Simulation summary

derived from HSE06 and from an estimate of the branch point (r2SCAN) predicts that rutile germanium oxide in P42/mnm, no. 136 has a shifted branch-point energy relative to the conduction band minimum of -0.34 eV.